## Au2PdMg3Y3 (No. 189)
r2SCAN meta-GGA results
remark: metallic, and in good metals electrons carry most of the heat
B/G: 3.34
longitudinal wave velocity: 3.92 km/s
S-wave velocity V_S: 1.81 km/s
Debye velocity: 2.04 km/s
Debye temperature (Θ_D): 216 K
minimum lattice thermal conductivity κ_min: 0.53 W/(m K)